- gaseous HfF4(NHMe2), name: (dimethylamine)tetrafluorohafnium: ωB97X-D3(BJ) Hf–F distance (center to ligand) 1.929 Å, Hf–N separation 2.399 Å, smallest angle subtended at hafnium by two bonded fluorine atoms 99 deg, maximum bond angle θ(F-Hf-F) 118 deg, smallest F–Hf–N bond angle 80 deg, widest F–Hf–N angle 180 deg
- Ni3MgB2 in #181, r2SCAN-relaxed structure: HSE06 ballistic conductance per unit area across the (0001) plane 0.212 ×10¹⁵ S/m², ballistic conductance per unit area across the (10-10) plane 0.124 ×10¹⁵ S/m², ballistic conductance per unit area across the (11-20) plane 0.127 ×10¹⁵ S/m², ballistic conductance per unit area across the (10-11) plane 0.148 ×10¹⁵ S/m²
- pristine Cu(111), reaction CHO2* + H2 → HCOOH + H* at a full inhibitor layer of HCOOH (bound by HCOOH → CHO2* + ½ H2; 6.7 per nm²), A = 1.48 nm² per cell: RPBE//r²SCAN+rVV10 (remark: r2SCAN+rVV10 missed its lab check on layers' densities and losses) activation energy from the adsorbed state 0.61 eV, ΔE‡ relative to the separated reactants 0.63 eV, energy of the adsorbed products relative to the separated reactants -0.58 eV, net reaction energy with reactants and products at infinite separation -0.54 eV, E_des of the gaseous product 0.04 eV
- pair of neutral P and Sb atoms in vacuum, lowest potential curve found, separated-atom asymptote set to zero: scalar-relativistic CCSD(T) (remark: not checked against measurements; less sure, as one determinant describes the pair poorly; the basis may hold a barely bound electron too tightly) interaction energy ΔE_int at 0.4 Å 2636.5 eV
- hydroxylated monoclinic ZrO2(-111) with 4.5 bridging OH nm⁻², tricarbonyl(trimethylenemethane)ruthenium adsorbed on a full inhibitor layer of butylphosphonic acid (bound by BuPO3H2 + OH* → PC4H10O3* + H2O; 4.5 per nm²), A = 1.33 nm² per cell: r²SCAN+rVV10 (remark: the reference layer relaxed to a lower form) minimum molecule–inhibitor H–H distance 2.12 Å, elevation of the precursor's Ru above the highest non-hydrogen atom of the undisturbed layer 1.1 Å, sum of the Bader net atomic charges over the adsorbed molecule 0.00 e
- wurtzite Al0.75Sc0.25N alloyed with Ca and Zr at 2.08% and 2.08% of the cation sites, respectively, cell and ions relaxed to zero stress, one Al34Sc12ZrCaN48 SQS cell, single ferroelectric domain: LDA (remark: not checked against measurements) piezoelectric stress coefficient e33 2.48 C m⁻², piezoelectric stress coefficient e31 -0.76 C m⁻², piezoelectric stress coefficient e15 -0.32 C m⁻², effective thin-film piezoelectric coefficient e31,f -2.27 C m⁻²
- a single Mo adatom at a close-packed step, with Mg in every second site of its edge, of Mo(110): transition-state theory on PBEsol with r²SCAN+rVV10's prefactor (remark: the same calculation in r2SCAN+rVV10 missed its lab check on barriers; the adatom is metastable, as it's lower once it enters or rearranges the surface; the added element's arrangement is assumed) hop frequency per pathway along the bottom of the step at 25 °C 1.2e-05 s⁻¹, hop frequency per pathway along the bottom of the step at 100 °C 0.034 s⁻¹, hop frequency per pathway along the bottom of the step at 250 °C 290 s⁻¹, hop frequency per pathway along the bottom of the step at 400 °C 44000 s⁻¹
- vacuum-separated HfO2 (101) slab containing 6 cation planes and constructed from the tetragonal structure (space group P42/nmc), indexing cell: 3.6 × 3.6 × 5.2 Å, surfaces: bare, defects per 45 Å² cell: 1 Be_Hf and 1 V_O, dopant position: second cation layer: one-shot HSE06 on r²SCAN+rVV10 orbitals and geometries (remark: not checked against measurements; the doped film is only metastable) solution energy (taking up wurtzite BeO and giving off monoclinic HfO2) 1.201 eV per Be
- amorphous SiO2 with 4.1 OH/nm², reaction [C8H11O2Si]* + Ru(tmm)(CO)3 → [C8H11O2Si]Ru(tmm)(CO)2* + CO (Ru(tmm)(CO)3 = tricarbonyl(trimethylenemethane)ruthenium) at a full inhibitor layer of trimethoxy(phenyl)silane (bound by SiPh(OMe)3 + H* → SiC8H11O2* + CH4O; 2.1 per nm²), less one molecule per cell,, A = 1.45 nm² per cell: r²SCAN+rVV10 (remark: not checked against measurements; one patch of a glass that a learned potential made; the reference layer relaxed to a lower form; the separated products may be too high; the slab has a lower form) net reaction energy with reactants and products at infinite separation 1.32 eV
- single Cu adatom on the Ta(110) surface whose outermost layer is one-quarter Ga: r²SCAN+rVV10 (remark: the added element's arrangement is assumed) d_min(adatom–Ta) at the saddle point of the lowest-energy hopping path 2.52 Å, Δz from the clean surface's topmost atom, at the saddle point of the hop with the lowest activation energy 1.96 Å, Bader partial charge at the lowest-barrier hop's transition state -0.38 e, absolute Hirshfeld spin moment of the adatom at the saddle point of the easiest hop 0.00 Bohr magnetons
- aluminum arsenide, Sb_As, atoms exchanged with reservoirs of the pure elements: HSE06 (remark: not checked against measurements) defect formation energy with EF halfway between the VBM and CBM 0.92 eV, defect charge state q (EF at midgap) 0.00 e, E_form at the VBM (q = 0) 0.92 eV
- 4-layer WSe2 slab with an AbA-CaC-AcA-CbC stacking sequence, stacking order: bottom → top, anions: uppercase: rev-vdW-DF2 with spin-orbit coupling (remark: not checked against measurements) layer 1 character of the conduction-band minimum (bottom layer = 1) 12 %, layer 2 character of the conduction-band minimum (bottom layer = 1) 38 %, layer 3 character of the conduction-band minimum (bottom layer = 1) 38 %, layer 4 character of the conduction-band minimum (bottom layer = 1) 12 %
- a-In-Ga-O (cation ratio In:Ga = 2:1), O atom (bonded to 1 In and 2 Ga; 3.93 Å from the defect) at interstitial H (charge -1; as a hydroxyl; nearest metals In at 2.4 Å, In at 2.5 Å, In at 2.6 Å, Ga at 2.8 Å and In at 3.1 Å): LAK on r²SCAN geometries (remark: such values missed their lab check; a learned potential made the glass; the structure isn't a minimum in HSE06; it may ionize in a larger cell; metals trap two of the electrons, and in HSE06 such forms are almost never as stable as charge +1) ¹⁷O C_Q 3.88 MHz
- Ir(111) under a methylated silica monolayer that faces it with 4 metal-bound oxygens per Si8O12 cell, a model of a low-k dielectric: r²SCAN+rVV10 (remark: not checked against measurements; an idealized interface) energy gained as the hydroxylated monolayer bonds to the metal and releases H2 (positive if favorable) -0.116 J/m²
- superlattice of alternating rutile TiO2 and SiO2 layers in the (001) orientation, C2/m phase, 5/1 cation-layer periodicity, no external stress: r²SCAN+rVV10 (remark: not checked against measurements) effective coordination number (ECoN) of Si 5.9, max. Si displacement from ideal site 0.00 Å, max. O displacement from ideal site 0.15 Å
- a-Ga-Zn-O (cation ratio Ga:Zn = 2:1), Zn atom (bonded to 5 O at 1.93 to 2.15 Å), quenched sample no. 2, free of defects: r²SCAN with semicore states (remark: such values missed their lab check; a learned potential made the glass) ⁶⁷Zn quadrupole coupling C_Q (eQV_zz/h) 26.9 MHz